r²SCAN predicts that LaYMg2 (P4/mmm, #123) has a volume of 29.4 Å³ per atom.
r²SCAN+rVV10 gives C17H12O4 (P-1) an energy above hull of 208 meV/atom, a cohesive energy of 5.39 eV/atom and a density of 1.47 g/cm³.